Calculations on tin (space group No. 64) with LDA yield a density of states within about 0.4 eV of the Fermi level of 0.552 states/eV per atom and a highest zone-centre vibration of the computed cell of 123.4 cm⁻¹. With GGA-PBEsol, we obtain for ordered InSb₀.₂₅As₀.₇₅ (space group No. 221) a density of states within about 0.4 eV of the Fermi level of 0.526 states/eV per atom, a highest zone-centre vibration of the computed cell of 175.9 cm⁻¹ and an energy of mixing from InAs and InSb in the Fm-3m structure of 36.61 meV/atom. Calculations on ordered SnCd₂Se₀.₅Te₂.₅ (space group No. 156) with HISS (remark: doubtful) yield a density of states within about 0.4 eV of the Fermi level of 0.122 states/eV per atom. Calculations on ordered VSe₀.₂₅S₁.₇₅ (space group No. 160) with vdW-DF2 yield a density of states within about 0.4 eV of the Fermi level of 0.607 states/eV per atom, a spin polarisation near the Fermi level of 67.74 %, a largest spin moment on one atom of 1.137 μB and an energy of mixing from VSe2 and VS2 in the R-3m structure of -6.118 meV/atom.